With PBEsol, we obtain for a vanadium atom occupying a Mn lattice site in orthorhombic CrMnSb2 in Pnnm (1 of 8 replaced) a density of states within about 0.4 eV of the Fermi energy of 0.669 states/eV per atom, a spin polarisation near the Fermi level of 1.96 %, a cell spin magnetic moment of 41.41 μB and a largest local spin magnetic moment μ_spin of 2.942 μB.
With PBE, we obtain for monoclinic Cd5STe4 in Cm a V/N of 34.1 Å3/atom.
With LDA, we obtain for the orthorhombic MgInAl2Si2(100) surface in Pmn2_1 (film 7.9 angstroms in thickness) a mean nearest-neighbour distance of 2.614 Å, a slab thickness d between the centres of the outermost atoms of 6.608 Å and a smallest interatomic separation of 2.481 Å.
Calculations on Ga substituting for Pb in PbSi3C4 in P3m1 (1 in 4) with PBE (remark: doubtful) yield a ΔE_sub of -3.37 eV.
With PBEsol, we obtain for the cubic Cs2TeI6(111) surface in Fm-3m (film 13.4 angstroms in thickness) an ionization potential of 5.68 eV.
Calculations on a neutral missing Te atom (site 8 of 8) in monoclinic Ge2BiSb3Te8 in Pm (28-atom supercell, elemental reference states) with MACE-MPA-0 (machine-learned potential) (remark: doubtful: it includes the strain energy of another functional's geometry) yield an energy of formation of 1.31 eV.
Calculations on an atomically thin sheet of monoclinic AlCl3 in C2/m (1-layer slab) with r2SCAN+D4 yield an electron affinity of 1.98 eV.
With r2SCANh, we obtain for the rutile TiO2(110) surface (film 16.2 angstroms in thickness) a computed smallest direct gap of 2.860 eV. In the lab, bulk TiO2 (rutile, P42/mnm) shows a smallest direct gap of 3.2 eV.
With WC, we obtain for the cubic Cu3Ni(111) surface in Pm-3m (film 6.1 angstroms in thickness) a density of states within about 0.2 eV of the Fermi energy of 0.489 states/eV per atom.
Calculations on orthorhombic NaLiBa5CaN2 in Amm2 with PBEsol yield a V/N of 38.2 Å3/atom.
With PBE, we obtain for CrTiCN in P4/mmm (remark: not the ground state) a density of states within about 0.2 eV of the Fermi energy of 0.535 states/eV per atom, a mean magnitude of the group velocity on the Fermi surface of 3.333 10⁵ m/s, a spin polarisation near the Fermi level of 51.94 % and a largest local spin magnetic moment μ_spin of 2.195 μB.
Calculations on an atomically thin sheet of monoclinic Sn2SSe3 in Pm (2L) with rev-vdW-DF2 yield a computed smallest direct gap of 0.777 eV.
With PBEsol, we obtain for Co substituting for Ni (next to 4 Pt and 6 Si) in Pt4Ni4Ge3Si5 in Pm (1 in 8) a lattice parameter a of 5.369 Å, a unit-cell parameter b of 3.503 Å, a length of lattice vector c of 11.77 Å, an average distance from the dopant site to its 10 nearest neighbors of 2.547 Å and a relative change in mean atomic volume of -0.293 %.
Calculations on a neutral Ti-on-Cr antisite in TiCrC2 in R-3m (28-atom cell, from the pure elements) with LDA (remark: doubtful: it includes the strain energy of another functional's geometry) yield an energy of formation of -1.97 eV.
Calculations on a neutral missing P atom (site 2 of 2) in monoclinic Al6P3As2Sb in C2 (supercell of 36 atoms) with PBEsol (remark: doubtful: the moment doesn't fit the electron count, so bands are partly filled on this k-mesh) yield a cell spin magnetic moment of 0.874 μB and a largest local spin magnetic moment μ_spin of 0.040 μB.
With r2SCAN+D3(BJ), we obtain for rhombohedral Mo3WS4Se4 in R3m a V/N of 19.1 Å3/atom.